Within r²SCAN+rVV10, Sr₂CaAg₃Bi₄ (P4̄m2) is found to have an interband ε2 (3 eV) of 14 and an interband ε2 (5 eV) of 5.4.